Computed values

r2SCAN+rVV10 gives the band of the bend of OH bonded to Hf (one mode per cell) at the reacting site after the step Hf-O-H* + SiH(NMe2)3 → Hf-O-SiH(NMe2)2* + HNMe2 (earlier: HfCl4 binds at O-H and loses Cl as HCl, then H2O replaces the grafted group's Cl with OH, releasing HCl (three times)) on α-cristobalite SiO2(101) surface with 4.9 single silanol groups per nm² (1.6 nm² supercell) (remark: not checked against measurements; the product may have lower forms; less sure, as it couples to atoms that were held) an infrared band strength per cell for out-of-plane polarisation of 8.6 km/mol.